Compound & Space group & Theory & Compression modulus [GPa] \\
\hline
Ba$_3$CoN$_2$O & P4/mmm, no. 123 & PBEsol & 70 \\
Cd$_2$Zn$_2$STe$_3$ & Pmm2, no. 25 & PET-OMAD-S (machine-learned potential) & 48 \\
Ti$_2$Zn$_2$Sn & Cmmm, no. 65 & PET-OMat-S (machine-learned potential) & 102 \\
TaNbCo$_3$Ag & R3m, no. 160 & SevenNet-l3i5 (machine-learned potential) & 154 \\
NbMo2Pt & P42/mmc & MACE-MPA-0 (machine-learned potential) & 228 \\
PbSi$_4$C$_5$ & I-4, no. 82 & r2SCAN & 198 \\
BaNiZnBr$_6$ & P312, no. 149 & HSE06 & 30 \\
HfTi$_3$C$_2$N$_2$ & Pmmm, no. 47 & PBEsol & 273 \\
Hf3Te & Pm-3n & PBEsol & 118 \\
Li2BaSnO4 & I-42m & MACE-MPA-0 (machine-learned potential) & 67 \\
BaMgZn2Al2 & P-3m1 & PBEsol & 50 \\
KNa5H4F2 & Cm & SevenNet-0 (machine-learned potential) & 21 \\
Pb$_2$CdSn$_3$Se$_6$ & C2/m, no. 12 & PBEsol & 53 \\
MgScZn & P-62m, no. 189 & PET-OMat-S (machine-learned potential) & 60 \\
Hg$_2$ZnSe$_2$Te & I-4m2, no. 119 & LDA & 57 \\
MgScInSi & Pmmm, no. 47 & PBEsol & 72 \\
AuPdAgIn & Pmmm, no. 47 & MACE-MPA-0 (machine-learned potential) & 107 \\
MgLu$_2$Zn & Fm-3m, no. 225 & HISS & 55 \\
Nb2Ti3Mn & R-3m & PBEsol & 162 \\
LaAg$_5$F$_8$ & I-4m2, no. 119 & PET-MAD-S 1.6 (machine-learned potential) & 69 \\
Mg2HgZnTe2Se2 & Pmm2 & PBEsol & 45 \\
V$_2$B & I4/mcm, no. 140 & PBEsol & 258 \\
Sc$_2$ZrAuCu$_2$Al$_3$ & Amm2, no. 38 & PBEsol & 116 \\
ZrRu6Si4 & P-6m2 & MACE-MPA-0 (machine-learned potential) & 229 \\
CaIrCuSi$_2$ & I-4m2, no. 119 & HSE06 & 123 \\
Sr$_3$Se$_2$Te & P-3m1, no. 164 & r2SCAN & 41 \\
CaRhPtO$_6$ & P312, no. 149 & PET-OMat-S (machine-learned potential) & 92 \\
Zr$_4$RuRh & P4/mmm, no. 123 & PBEsol & 148 \\
BaPdSi$_2$ & R-3m, no. 166 & PBEsol & 78 \\
Ge$_2$Al$_3$GaO$_8$ & P1, no. 1 & PBEsol & 50 \\
B$_3$GaN$_4$ & P3m1, no. 156 & SevenNet-0 (machine-learned potential) & 312 \\
InB$_3$N$_4$ & P-43m, no. 215 & PET-OMAD-S (machine-learned potential) & 270 \\